Calculated properties

Task: estimate the PBE+U result for orthorhombic gadolinium nickelate.
Answer: maximum site-projected spin moment 6.850 Bohr magnetons

Task: estimate the DFT (PBEsol) result for ordered Li2Zr0.5Ti0.5SiO5 in P4mm ((001) plane strained biaxially by +2.4%).
Answer: (001) out-of-plane strain -3.109 %